Experimentally, Co (hexagonal, P63/mmc) has a saturation moment per atom of 1.715 μB (near 0 K). With GGA-PBE, we obtain for Co (#164) a net spin moment of 1.6 μB per atom.